DFT results

hydroxylated wurtzite ZnO(0001) with a bridging OH density of 5.6 × 10¹⁴ cm⁻², Si atom (in H8NSi3; bonded to 2 H and N, and to O of the surface; Si-N 1.80 Å, Si-surface O 1.60 Å) of reacted trisilylamine (split into H8NSi3 (on O and Zn) and H (on Zn)), adsorbate coverage of 0.92 per nm²
functional: r2SCAN+rVV10
remark: the slab has an unscreened polarization field; other products may be lower
Si–H bond length: 1.49 Å
z coordinate relative to the highest non-hydrogen atom of the slab without adsorbate: 1.6 Å

uncovered (110) face of tantalum, Si atom (in SiH; bonded to H, and to 4 Ta of the surface) of reacted SiH4 (split into SiH (on Ta) and 3 × H (on Ta)), adsorbate coverage of 0.81 per nm²
functional: r2SCAN+rVV10
remark: other products may be lower
Si–H bond length: 1.49 Å
minimum adsorbate–substrate bond length d(Si–Ta): 2.53 Å
maximum Si–Ta bond distance to the substrate: 3.06 Å
z coordinate relative to the highest non-hydrogen atom of the slab without adsorbate: 1.8 Å

uncovered (0001) face of cobalt, Si atom (bonded to H and 3 N) of intact adsorbed SiH(NMe2)3, adsorbate coverage of 1.19 per nm²
functional: r2SCAN+rVV10
remark: at best metastable, as a reacted form is lower
Si–H bond length: 1.60 Å
Si–N bond length: 1.70 Å
z coordinate relative to the highest non-hydrogen atom of the slab without adsorbate: 3.2 Å

uncovered (0001) face of ruthenium, Si atom (bonded to 2 H and 2 N) of intact adsorbed SiH2(NHtBu)2, adsorbate coverage of 0.63 per nm²
functional: r2SCAN+rVV10
remark: at best metastable, as a reacted form is lower
Si–H bond length: 1.48 Å
shortest Si–N bond length: 1.72 Å
length of the longest silicon–nitrogen bond: 1.73 Å
z coordinate relative to the highest non-hydrogen atom of the slab without adsorbate: 4.9 Å